DFT results

formula & space group & theory & remark & result \\
\hline
Ti$_3$VS$_6$ & R$\bar{3}$ & DFT-r2SCAN & - & orbital-resolved DOS at E$_F$ for Ti 3d (eV⁻¹ per Ti atom) 1.08; orbital-resolved DOS at E$_F$ for V 3d (eV⁻¹ per V atom) 0.45; orbital-resolved DOS at E$_F$ for S 3p (eV⁻¹ per S atom) 0.090 \\
LiTlCaO$_3$ & P2$_1$/m & DFT-HSE06 & - & calculated electronic band gap 2.4 eV \\
Li$_6$WP$_4$ & P6$_3$mc & DFT-r2SCAN & - & 5d-projected electron count per W site in the occupied bands 5.0; barycentre of the filled part of the W 5d band referenced to the valence band edge E$_v$ -2.92 eV; 3p-projected electron count per P site in the occupied bands 4.3; barycentre of the filled part of the P 3p band referenced to the valence band edge E$_v$ -2.02 eV \\
Ba$_2$VF$_8$ & C2/m & r²SCAN+U & - & pressure derivative of the band gap -7.8 meV/GPa; calculated volumetric deformation potential of the energy gap 0.33 eV; calculated logarithmic volume derivative of the minimum direct bandgap 0.33 eV; d ln M/d ln V 0.02; K 43.0 GPa \\
K$_2$Pd$_3$Ag & R$\bar{3}$m & DFT-r2SCAN & - & unscreened plasma energy of the conduction electrons 3.53 eV; lowest bare plasma energy over all polarisations 2.41 eV; LSPR quality factor −ε′/ε″ (λ = 633 nm) 0.02; fraction of incident sunlight absorbed by an opaque specimen 50 %; visible light transmittance of a 10 nm film 32 %; hyperbolic bandwidth 0.00 eV \\
V$_3$Cr$_3$B$_8$ & Pmm2 & DFT-r2SCAN & - & d ln M/d ln V 5.90; K 271 GPa \\
ScPdPtCu & I-4m2 & DFT-r2SCAN & - & shear modulus μ 61.1 GPa; tensile modulus 163 GPa; lateral contraction ratio ν 0.33; mass per unit volume 11.2 g/cm³; K 163 GPa; universal anisotropy index A^U 0.66 \\
Cs$_2$RbSr$_2$Br$_7$ & I4/mmm & r²SCAN+SOC & - & hole-band spin splitting 0.00 meV; valence-band spin-splitting constant 0.00 eV Å; conduction-band spin splitting 0.00 meV; spin-splitting strength α in the conduction band 0.00 eV Å \\
MgHgZnF$_6$ & P$\bar{3}$1c & DFT-r2SCAN & - & cell volume per atom 13 Å3/atom \\
NiGa$_2$O$_4$ & Imma & r²SCAN+U & - & magnetization M 0.0 μ_B/atom \\
HfRu$_3$Ga$_2$ & P$\bar{3}$m1 & DFT-r2SCAN & - & ε$_1$ at 633 nm 8.3; imaginary part of the dielectric constant at a wavelength of 633 nm 18 \\
K$_3$LiU$_2$S$_6$ & C2/m & r²SCAN+rVV10 & - & magnetization M 0.3 μ_B/atom \\
NaBaCeCl$_6$ & P$\bar{3}$1c & r²SCAN+U & - & magnetization M 0.1 μ_B/atom \\
Ba2AlGe2 & Ibam & DFT-r2SCAN & metallic, and in good metals electrons carry most of the heat & Pugh ratio (K/G) 1.96; longitudinal wave speed c$_L$ 3.53 km s⁻¹; speed of sound (transverse waves) 1.94 km s⁻¹; mean sound speed 2.17 km s⁻¹; θ$_D$ 203 K; κ$_L$,min 0.41 W/m-K \\
LaTa$_2$Ru$_2$ & I4/mmm & DFT-r2SCAN & - & volume-normalised absorption cross-section of a small spherical particle in water over 400–700 nm 11 μm²/μm³; volume-normalised absorption cross-section of a small spherical particle in water over 700–1350 nm 5.3 μm²/μm³ \\
Mg3NiRh2Zn3 & P-62m & DFT-r2SCAN & - & R at λ = 450 nm 56 %; R at λ = 550 nm 58 %; R at λ = 633 nm 62 %; R at λ = 650 nm 62 % \\